DFT results

We ran DFT (LDA) on In3Sn in P6_3/mmc and found that its calculated band gap is 0.00 eV. In the lab, In3Sn (I4/mmm) shows a band gap of 0 eV (a metal, no gap).
We ran HSEsol on HfNbGaC in P-6m2 (constrained to the TiNbGaC lattice) and found that its calculated band gap is 0.00 eV.
We ran hybrid DFT (HSE06) on BaCF in C2/m and found that its calculated band gap is 4.65 eV.
We ran TPSS on Sr2LuInTe4 in P2/m (on the lattice of Sr2LaInTe4) and found that its calculated band gap is 0.25 eV.
We ran HSEsol on HgBr in I4/mmm (on the lattice of HgCl) and found that its calculated band gap is 2.58 eV.
When LiSr2AgP2 in P-6m2 is calculated with GW (G₀W₀@r²SCAN), the calculated band gap is 1.33 eV.
We ran hybrid DFT (HSE06) on Sr2Mg5Si3 in P4mm and found that its calculated band gap is 0.00 eV.
When 2H-AgAlO2 ([11-20]–[1-100] shear strain: +2.4%) is calculated with GLLB-SC, the calculated band gap is 2.64 eV. In the lab, unstrained AgAlO2 (β, cristobalite type) shows a band gap of 2.95 eV.
When CrSnS2 in R-3m (spins up-up-down) is calculated with PBEsol+SOC, the calculated band gap is 0.00 eV.
We ran hybrid DFT (HSE06) on La3FeGaS7 in P6_3 (magnetic ordering: ferromagnetic) (remark: doubtful: the run may have ended in a false, metastable or unconverged electronic or spin state) and found that its calculated band gap is 2.95 eV.
When VCu in P4/mmm (constrained to the VNi lattice) is calculated with hybrid DFT (HSE06), the calculated band gap is 0.00 eV.
When Ti5Se3S in Cm is calculated with DFT (PBEsol), the calculated band gap is 0.00 eV.
We ran B1WC on Cs2PbTe2 in Ibam (under biaxial strain of -2.4% in the (001) plane) and found that its calculated band gap is 2.32 eV.
When LiLuNiSn in F-43m is calculated with DFT (PBEsol), the calculated band gap is 0.44 eV.
We ran BEEF-vdW on C22H14N2 in P2_1/c (at 3 GPa) and found that its calculated band gap is 2.07 eV.
We ran vdW-DF-C09 on Ge3TeSSe4 in P3m1 and found that its calculated band gap is 0.00 eV.